Sc5Ge3 in P63/mcm
functional: DFT-PBEsol
N(E) within ~0.4 eV of E$_F$: 0.670 states/eV per atom

Fe3Ge in Pm-3m, Bi substituting for Fe, 8.33% Bi
functional: r2SCAN+SOC
N(E) within ~0.4 eV of E$_F$: 0.559 states/eV per atom
net magnetic moment of the simulation cell (spin only): 29.99 μ_B
largest local spin magnetic moment μ$_{spin}$: 2.819 μ_B
largest orbital moment magnitude on any atom: 0.068 μ_B

Sr$_2$Cu$_4$GeP$_3$ in P-4m2
functional: HISS
N(E) within ~0.4 eV of E$_F$: 0.224 states/eV per atom

Ir$_3$Ni in Pmmm
functional: DFT (LDA)
N(E) within ~0.4 eV of E$_F$: 1.175 states/eV per atom

Co$_2$RhNiAgAl$_5$ in Amm2
functional: DFT-r2SCAN
N(E) within ~0.4 eV of E$_F$: 0.383 states/eV per atom

Ni$_8$Au in I4/mmm, Pd at the Ni position (next to 2 Au and 10 Ni), 12.5% Pd
functional: HISS
remark: doubtful: the cell isn't fully relaxed
N(E) within ~0.4 eV of E$_F$: 0.242 states/eV per atom
electron spin polarization in an energy window around E$_F$: -17.53 %
net magnetic moment of the simulation cell (spin only): 6.924 μ_B
largest local spin magnetic moment μ$_{spin}$: 1.026 μ_B

In2GaBSb4 in Pmm2, Pb substituting for In, 1 in 8
functional: DFT-PBEsol
N(E) within ~0.4 eV of E$_F$: 0.181 states/eV per atom

Zr$_3$Ir$_2$NiZnAl$_2$ in Cm
functional: DFT-r2SCAN
N(E) within ~0.4 eV of E$_F$: 0.545 states/eV per atom